Computed values

At the transition-state theory on optB88-vdW//r2SCAN+rVV10 level, tricarbonyl(trimethylenemethane)ruthenium adsorbed on a full inhibitor layer of (dimethylamino)trimethylsilane (bound by SiMe3(NMe2) → SiC3H9* + C2H6N*; 1.1 per nm²) on 0.50 ML O/Mo(110) in the (2×1) phase (3-fold hollow sites) (1.82 nm² cell) (remark: not checked against measurements; with estimated vibrations) shows an Arrhenius activation energy for molecular desorption (250 °C) of 0.68 eV, a decadic logarithm of the molecular desorption rate constant in s⁻¹ at 150 °C of 9.4, a decadic logarithm of the molecular desorption rate constant in s⁻¹ at 250 °C of 11.0 and a decadic logarithm of the molecular desorption rate constant in s⁻¹ at 350 °C of 12.0. According to transition-state theory on rev-vdW-DF2//r2SCAN+rVV10, the reaction AlHMe2 → AlC2H6* + H* (AlHMe2 = hydridodimethylaluminium) at a full inhibitor layer of (dimethylamino)trimethylsilane (bound by SiMe3(NMe2) + H* → SiC3H9* + C2H7N; 2.8 per nm²), less one molecule per cell, on OH-terminated amorphous SiO2 (4.1 OH nm⁻²) (1.45 nm² cell, gas at 10 Pa) (remark: not checked against measurements; one patch of a glass that a learned potential made; the slab has a lower form; with estimated vibrations) has a log10(k/s⁻¹) from the adsorbed state at 250 °C of 6.0. According to transition-state theory on optB88-vdW//r2SCAN+rVV10, the reaction Ru(EtCp)2 → C14H17Ru* + H* (by C-H scission; Ru(EtCp)2 = bis(ethylcyclopentadienyl)ruthenium) at a full inhibitor layer of aniline (bound by aniline → C6H6N* + ½ H2; 3.3 per nm²) on clean Ru(10-10) (0.92 nm² cell, gas at 10 Pa) (remark: not checked against measurements; assumes that the H is carried off; crowded by its periodic images; its electronic state is in doubt; r2SCAN+rVV10's magnetism here may be an artefact; the inhibitors move aside, over an unknown barrier; with estimated vibrations) has a log10(net TOF / s⁻¹) at 150 °C, without competing reactions of -8.8, a log10(net TOF / s⁻¹) at 250 °C, without competing reactions of -7.1 and a log10(net TOF / s⁻¹) at 350 °C, without competing reactions of -6.1. At the transition-state theory on r2SCAN+rVV10 level, tricarbonyl(trimethylenemethane)ruthenium adsorbed on a full inhibitor layer of (dimethylamino)trimethylsilane (bound by SiMe3(NMe2) → SiC4H12N* + CH3*; 0.9 per nm²) on bare amorphous Al2O3 (1.11 nm² cell) (remark: not checked against measurements; one patch of a glass that a learned potential made; with estimated vibrations) shows an Arrhenius activation energy for molecular desorption (250 °C) of 0.78 eV, a base-10 logarithm of the Arrhenius A factor for non-dissociative desorption in s⁻¹ at 250 °C of 17.6, a decadic logarithm of the molecular desorption rate constant in s⁻¹ at 150 °C of 8.3, a decadic logarithm of the molecular desorption rate constant in s⁻¹ at 250 °C of 10.1 and a decadic logarithm of the molecular desorption rate constant in s⁻¹ at 350 °C of 11.3. According to transition-state theory on r2SCAN+rVV10, the reaction Hf(OiPr)4 → C12H27HfO4* + H* (by C-H scission; Hf(OiPr)4 = tetraisopropoxohafnium) at a full inhibitor layer of butanethiol (bound by BuSH → C4H9S* + ½ H2; 6.1 per nm²) on bare Cu(111) (1.48 nm² cell, gas at 10 Pa) (remark: not checked against measurements; a surface atom is drawn up, over an unknown barrier; from a constrained structure, not a true saddle; with estimated vibrations) has a log10 of the attempt frequency for reaction from the adsorbed state in s⁻¹ at 250 °C of 12.5, a log10(k/s⁻¹) from the adsorbed state at 250 °C of -21.0 and a log10 of the fraction of impinging molecules that react at 250 °C of -35.4. At the RPBE//r2SCAN+rVV10 level, the reaction SiMe3(NMe2) → SiMe3* + NMe2* (SiMe3(NMe2) = (dimethylamino)trimethylsilane) on clean Rh(111) (0.99 nm² cell) (remark: not checked against measurements; its electronic state is in doubt; r2SCAN+rVV10's magnetism here may be an artefact) shows an energy change of reaction from isolated reactants to adsorbed products of 0.45 eV. At the transition-state theory on optB88-vdW//r2SCAN+rVV10 level, the reaction MoO2(acac)* + H2 → (MoO2(acac)·H2)* (with its H-H bond parted) on amorphous WO3 with 4.1 OH per nm² (a model of tungsten's native oxide), carrying the product of MoO2(acac)2 → MoO2(acac)* + acac* (1.46 nm² cell, gas at 10 Pa) (remark: not checked against measurements; a spin crossing wasn't calculated; one patch of a glass that a learned potential made; other bonds change too; the path was followed in a higher electronic state; the precursor's own reaction is doubtful; with estimated vibrations) shows a log10(net TOF / s⁻¹) at 150 °C, without competing reactions of -16.8, a log10(net TOF / s⁻¹) at 250 °C, without competing reactions of -13.3, a log10(net TOF / s⁻¹) at 350 °C, without competing reactions of -12.5 and a log10(net TOF / s⁻¹) at 450 °C, without competing reactions of -12.3. According to HSE06-D3(BJ)//r2SCAN+rVV10, the reaction RuCp2 → C10H9Ru* + H* (by C-H scission, and then H2O leaves to the gas, taking the surface's OH with it; RuCp2 = bis(cyclopentadienyl)ruthenium) on native oxide of molybdenum, modeled as amorphous MoO3 with 4.1 OH per nm² (1.46 nm² cell) (remark: r2SCAN+rVV10 missed its lab check on barriers; a lower path may exist; a spin crossing wasn't calculated; a structure isn't fully relaxed; from a constrained structure, not a true saddle; its electronic state is in doubt; one patch of a glass that a learned potential made; the path was followed in a higher electronic state) has a TS energy relative to separated reactants of 0.49 eV. According to r2SCAN+rVV10, the reaction Ge-H* + Hf(NMe2)4 → Ge-Hf(NMe2)3* + HNMe2 (Hf(NMe2)4 = tetrakis(dimethylamido)hafnium) on Si0.5Ge0.5(100):OH,H with OH on Si and H on Ge in each dimer, alternating sides along the row (1.22 nm² cell) (remark: this method missed its lab check on barriers; one random arrangement of the alloy) has an activation energy from the adsorbed state of 0.62 eV and a TS energy relative to separated reactants of -0.51 eV. According to transition-state theory on r2SCAN+rVV10, the reaction O-H* + ZnEt2 → O-ZnEt* + C2H6 (ZnEt2 = diethylzinc) at a full inhibitor layer of aniline (bound by aniline + OH* → C6H6N* + H2O; 4.2 per nm²), less one molecule per cell, on amorphous HfO2 with 6.7 OH per nm² (1.19 nm² cell, gas at 10 Pa) (remark: not checked against measurements; one patch of a glass that a learned potential made; with estimated vibrations) has an Arrhenius activation energy at 250 °C, relative to the adsorbed state of 0.45 eV, a log10 of the attempt frequency for reaction from the adsorbed state in s⁻¹ at 250 °C of 11.7, a log10(k/s⁻¹) from the adsorbed state at 250 °C of 7.4, a log10(k_rev/s⁻¹) at 250 °C of -1.5 and a log10 of the fraction of impinging molecules that react at 250 °C of -3.0. At the transition-state theory on r2SCAN+rVV10 level, (cyclopentadienyl)tris(dimethylamido)hafnium adsorbed on NH-terminated TiN(111) (a full NH monolayer on the sites of the next N layer) (0.93 nm² cell, gas at 10 Pa) (remark: not checked against measurements) shows a log10 of the equilibrium fractional coverage of the molecular (non-dissociated) precursor state at 250 °C, ignoring its reactions of -7.1. At the rev-vdW-DF2//r2SCAN+rVV10 level, bis(ethylcyclopentadienyl)ruthenium adsorbed on a full inhibitor layer of butanethiol (bound by BuSH + NH2* → C4H9S* + NH3; 3.4 per nm²) on 2×1 reconstruction of Si(100) with one NH2 and one H coadsorbed on each dimer and NH2 at the same end of every dimer in a row (1.18 nm² cell) (remark: not checked against measurements) shows an energy of molecular adsorption, with negative values meaning bound of -0.62 eV. At the transition-state theory on rev-vdW-DF2//r2SCAN+rVV10 level, the reaction O-H* + Ru(EtCp)(dmpd) → O-Ru(dmpd)* + EtCpH (Ru(EtCp)(dmpd) = (2,4-dimethylpentadienyl)(ethylcyclopentadienyl)ruthenium) on native copper oxide modeled as Cu2O(100) with 5.6 bridging OH nm⁻² (1.43 nm² cell, gas at 10 Pa) (remark: this method missed its lab check on sticking probabilities; a higher saddle may lie on the way; an upper limit; crowded by its periodic images) shows a log10(net TOF / s⁻¹) at 150 °C, without competing reactions of -12.8, a log10(net TOF / s⁻¹) at 250 °C, without competing reactions of -10.7, a log10(net TOF / s⁻¹) at 350 °C, without competing reactions of -9.2 and a log10(net TOF / s⁻¹) at 450 °C, without competing reactions of -8.2. At the transition-state theory on r2SCAN+rVV10 level, tricarbonyl(trimethylenemethane)ruthenium adsorbed on a full inhibitor layer of butanethiol (bound by BuSH + OH* → C4H9S* + H2O; 5.7 per nm²), less one molecule per cell, on wz-CoO(0001) with 5.7 bridging OH nm⁻², as a model of the native oxide on cobalt (1.40 nm² cell) (remark: not checked against measurements; with estimated vibrations) shows a decadic logarithm of the molecular desorption rate constant in s⁻¹ at 150 °C of 12.8. According to transition-state theory on ωB97M-V//r2SCAN+rVV10, the reaction Si(nPr)(OMe)3 → Si(nPr)(OMe)2* + OMe* (with one of the surface's OH pulled off it and onto the Si; Si(nPr)(OMe)3 = trimethoxy(propyl)silane) on hydroxylated m-ZrO2(-111) surface (4.5 bridging OH/nm²) (1.33 nm² cell, gas at 10 Pa) (remark: r2SCAN+rVV10 missed its lab check on sticking probabilities; a higher saddle may lie on the way; includes a rearrangement of the surface; the product can fall back, so it assumes a further step that takes 1 s; with estimated vibrations) has a log10(net TOF / s⁻¹) at 150 °C, without competing reactions of -4.4, a log10(net TOF / s⁻¹) at 250 °C, without competing reactions of -3.6, a log10(net TOF / s⁻¹) at 350 °C, without competing reactions of -4.3 and a log10(net TOF / s⁻¹) at 450 °C, without competing reactions of -6.4. According to transition-state theory on r2SCAN+rVV10, dicarbonyl(cyclopentadienyl)cobalt adsorbed on a full inhibitor layer of (dimethylamino)trimethylsilane (bound by SiMe3(NMe2) → SiC5H14N* + ½ H2; 2.0 per nm²), less one molecule per cell, on clean Co(0001) (1.47 nm² cell) (remark: not checked against measurements; with estimated vibrations) has an Arrhenius activation energy for molecular desorption (250 °C) of 2.82 eV, a base-10 logarithm of the Arrhenius A factor for non-dissociative desorption in s⁻¹ at 250 °C of 18.7, a decadic logarithm of the molecular desorption rate constant in s⁻¹ at 150 °C of -15.0, a decadic logarithm of the molecular desorption rate constant in s⁻¹ at 250 °C of -8.5 and a decadic logarithm of the molecular desorption rate constant in s⁻¹ at 350 °C of -4.2. According to transition-state theory on r2SCAN+rVV10, the reaction HfCp(NMe2)3 → C11H22HfN3* + H* (by C-H scission; HfCp(NMe2)3 = (cyclopentadienyl)tris(dimethylamido)hafnium) at a full inhibitor layer of aniline (bound by aniline → C6H6N* + ½ H2; 2.7 per nm²), less one molecule per cell, on clean W(110) (1.48 nm² cell, gas at 10 Pa) (remark: not checked against measurements; an unconfirmed saddle; assumes that the H is carried off; its electronic state is in doubt; with estimated vibrations) has a log10(net TOF / s⁻¹) at 150 °C, without competing reactions of 4.1, a log10(net TOF / s⁻¹) at 250 °C, without competing reactions of 3.8 and a log10(net TOF / s⁻¹) at 350 °C, without competing reactions of 2.3. According to r2SCAN+rVV10, tetrakis(dimethylamido)hafnium adsorbed on bare RuO2(110) (1.18 nm² cell) (remark: r2SCAN+rVV10's magnetism here may be an artefact) has an energy of molecular adsorption, with negative values meaning bound of -4.79 eV. At the r2SCAN+rVV10 level, the reaction N-H* + MoO2Cl2 → N-MoO2Cl* + HCl at a full inhibitor layer of octylphosphonic acid (bound by OctPO3H2 + NH2* → PC8H18O3* + NH3; 4.3 per nm²), less one molecule per cell, on amorphous Si3N4 with 4.3 NH2 and 4.3 NH per nm² (1.16 nm² cell) (remark: not checked against measurements; an unconfirmed saddle; its edge-sharing tetrahedra may be unusually reactive; one patch of a glass that a learned potential made; the reference layer relaxed to a lower form; the slab has a lower form) shows a TS energy relative to separated reactants of 0.80 eV and an activation energy from the adsorbed state of 1.35 eV. At the transition-state theory on optB88-vdW//r2SCAN+rVV10 level, the reaction O-H* + Ru(EtCp)2 → O-Ru(EtCp)* + EtCpH (Ru(EtCp)2 = bis(ethylcyclopentadienyl)ruthenium) at a full inhibitor layer of aniline (bound by aniline + OH* → C6H6N* + H2O; 3.3 per nm²), less one molecule per cell, on hydroxylated (0001) face of hexagonal La2O3 at an areal OH density of 10.0 nm⁻² (1.20 nm² cell, gas at 10 Pa) (remark: not checked against measurements; other bonds change too; the slab has a lower form; the surface has many forms, and lower ones may exist; with estimated vibrations) shows a log10(k_rev/s⁻¹) at 250 °C of 10.3. According to r2SCAN+rVV10, tetrakis(dimethylamido)hafnium adsorbed on clean (010) surface of orthorhombic NiSi (Pnma, b < a and b < c) (1.13 nm² cell) (remark: crowded by its periodic images; the slab has a lower form) has a Δμ_z of the cell on adsorption, with z along the outward normal and positive meaning positive end outward of 0.93 e Å, a work-function shift on adsorption of -1.49 eV, a zero-point energy correction to the adsorption energy of 0.21 eV and an entropy change upon adsorption within the harmonic approximation, T = 250 °C, p = 1 bar of -318 J/(mol K). At the transition-state theory on r2SCAN+rVV10 level, dicarbonyl(cyclopentadienyl)(ethyl)ruthenium adsorbed on bare cubic TaN(100), distorted (1.54 nm² cell) (remark: not checked against measurements; a structure isn't fully relaxed; the ideal slab's distortion is peculiar to this cell) shows an Arrhenius activation energy for molecular desorption (250 °C) of 2.96 eV, a base-10 logarithm of the Arrhenius A factor for non-dissociative desorption in s⁻¹ at 250 °C of 20.2, a decadic logarithm of the molecular desorption rate constant in s⁻¹ at 150 °C of -15.2, a decadic logarithm of the molecular desorption rate constant in s⁻¹ at 250 °C of -8.4, a decadic logarithm of the molecular desorption rate constant in s⁻¹ at 350 °C of -3.8 and a decadic logarithm of the molecular desorption rate constant in s⁻¹ at 450 °C of -0.5.